Computed values

B2GP-PLYP-D3(BJ)//ωB97X-D3(BJ) gives the gas-phase ion-pair formation e⁻ + P(NMe2)2 → P(NMe2)⁺ + NMe2⁻ + e⁻ (remark: not checked against measurements) a thermochemical threshold energy at 0 K of 9.06 eV. CCSD(T)//ωB97X-D3(BJ) gives the gas-phase reaction e + RhCl(PF3) → Rh(PF3) + Cl⁺ + 2e (remark: not checked against measurements; a ground state's spin is unsure) a thermochemical threshold energy at 0 K of 16.03 eV. PBE0-D3(BJ)//ωB97X-D3(BJ) predicts that formation of the PH<sub>3</sub>⁺ fragment ion via e⁻ + Ag(PH<sub>3</sub>) → Ag + PH<sub>3</sub>⁺ + 2e⁻ in the gas phase (remark: not checked against measurements) has a thermochemical threshold energy at 0 K of 9.94 eV. CCSD(T)//ωB97X-D3(BJ) predicts that the dissociative (e,2e) ionization of gas-phase SbCl<sub>3</sub>(NH<sub>3</sub>) to NH<sub>3</sub>⁺ and neutral SbCl<sub>3</sub> (remark: not checked against measurements) has a thermochemical threshold energy at 0 K of 10.51 eV. ωB97M-V//ωB97X-D3(BJ) predicts that the gas-phase ion-pair formation e⁻ + BEt → B⁻ + C2H5⁺ + e⁻ (remark: not checked against measurements) has a thermochemical threshold energy at 0 K of 11.50 eV. CCSD(T)//ωB97X-D3(BJ) gives the gas-phase dissociative ionization e⁻ + W(N2) → W + N2⁺ + 2 e⁻ (remark: not checked against measurements; includes a large, rough spin-orbit shift; a ground state's spin is unsure) a thermochemical threshold energy at 0 K of 16.09 eV. CCSD(T)//ωB97X-D3(BJ) gives the gas-phase dissociative electron attachment e⁻ + C2H3 → CH2C⁻ + H (parent molecule: vinyl radical) (remark: not checked against measurements) a thermochemical threshold energy at 0 K of 2.87 eV. PBE0-D3(BJ)//ωB97X-D3(BJ) gives the gas-phase dissociative electron attachment e⁻ + GaBr3(NCMe) → GaBr2(NCMe)⁻ (as loosely held pieces) + Br (NCMe: acetonitrile) (remark: not checked against measurements) a thermochemical threshold energy at 0 K of 0.71 eV.